At the AM05 level, ordered W₀.₅Mo₀.₅O₃ (P4cc) (+0.75% strain applied along the [001] axis) (remark: doubtful) shows a mean electron effective mass of 0.22 electron masses.
According to PBE, GaAl₃PAs₃ (Cm) (uniaxially strained by +1.6% along [010], zero transverse strain) has a mean electron effective mass of 0.11 electron masses.
According to PBEsol, Al₆MoO₁₂ (R3̄) (+2.25% [112̄0]/[11̄00] shear strain) (remark: doubtful: the result may have an error that comes from the set-up or the analysis) has a mean electron effective mass of 4.38 electron masses.
At the LDA level, W₃MoSe₆Te₂ (Pmm2) (+2% strain applied along the [001] axis) (remark: doubtful: the k-points may have missed a band edge, or a crossing of bands) shows a mean electron effective mass of 0.61 electron masses.
At the PBEsol level, InGaAl2N4 (Pm) shows a mean electron effective mass of 0.20 electron masses.
At the GLLB-SC level, CdSnF₄ (R3̄m) shows a mean electron effective mass of 0.61 electron masses.
At the r2SCAN level, AlGa₃SbP₃ (R3m) shows a mean electron effective mass of 0.18 electron masses.
At the r2SCAN level, SnSi₂C₃ (Cm) ((001) biaxial strain, ε_∥ = +1.5%, ε_⊥ = 0) shows a mean electron effective mass of 0.32 electron masses.
According to PBE, SnGeSiN₄ (Pm) (ε_biax = -1% in the (001) plane) has a mean electron effective mass of 0.27 electron masses.
According to LDA (VWN), K4AgAuBi2 (C2/m) (+1% biaxial strain in the (100) plane) has a mean electron effective mass of 0.19 electron masses.
According to PBEsol, Ta₂O₅ (Cmmm) (-0.75% strain applied along the [010] axis) (remark: doubtful) has a mean electron effective mass of 0.39 electron masses.
At the PBEsol level, bronze-phase TiO₂ (-3% strain applied along the [010] axis) shows a mean electron effective mass of 1.93 electron masses. In experiments on unstrained TiO2 (anatase, I41/amd), the electron mass is 1 m_e (single crystal).
At the rVV10 level, SnGeSSe (Pm) shows a mean electron effective mass of 0.32 electron masses.
According to rSCAN, Y₂HfTiO₇ (Cm) (remark: doubtful) has a mean electron effective mass of 6.48 electron masses.
At the PBE level, CaNiSi2O6 (C2/c) (remark: doubtful) shows a mean electron effective mass of 3.17 electron masses.
At the mBJ level, Cd₃In₂SnO₈ (Cm) shows a mean electron effective mass of 0.29 electron masses.
At the PBE level, a two-dimensional structure of CuGaBr₄ shows a mean electron effective mass of 1.11 electron masses.
At the LDA level, LaNaOS (P4/nmm) shows a mean electron effective mass of 0.46 electron masses.
According to r2SCAN+D3(BJ), In₆Se₅S (Cm) has a mean electron effective mass of 0.13 electron masses.
At the PBE level, double perovskite Ba₂CaMoO₆ (ε_biax = +3% in the (001) plane) shows a mean electron effective mass of 0.94 electron masses.
At the r2SCAN level, alpha-alane (AlH₃) (+2% strain applied along the [0001] axis) shows a mean electron effective mass of 0.33 electron masses.
According to r2SCAN, Al5BN6 (R3) has a mean electron effective mass of 0.35 electron masses.
At the PBE+D3(BJ) level, SnPtS₂Se₂ (P2/m) (remark: doubtful: the gap is so narrow that the bands may be inverted) shows a mean electron effective mass of 0.61 electron masses.
According to LAK, GaB₄P₅ (Cm) has a mean electron effective mass of 0.31 electron masses.
At the PBEsol level, InAlO₃ (P6₃/mmc) (ε_biax = +2% in the (0001) plane) shows a mean electron effective mass of 0.26 electron masses.
At the LDA level, In3Ga2AlN6 (Cm) (+1% uniaxial strain along [001]) shows a mean electron effective mass of 0.08 electron masses.
According to PBE, PbAs2S4 (Pnma) (at 3 GPa) has a mean electron effective mass of 0.26 electron masses.
According to PBE, TaNbO₅ (Pm) (+1.5% strain applied along the [001] axis) (remark: doubtful) has a mean electron effective mass of 0.65 electron masses.
According to LDA, ordered AlAs₀.₅Sb₀.₅ (P3m1) (+1% strain applied along the [11̄00] axis) has a mean electron effective mass of 0.19 electron masses.
According to LAK, Cs₆OBr₄ (R3̄c) has a mean electron effective mass of 0.40 electron masses.
At the PBEsol level, ordered Sc₀.₅In₀.₅N (P4/mmm) shows a mean electron effective mass of 0.11 electron masses.
According to PBEsol, ordered Hf₀.₂₅Zr₀.₇₅Se₂ (Amm2) (remark: doubtful: the gap is so narrow that the bands may be inverted) has a mean electron effective mass of 0.52 electron masses.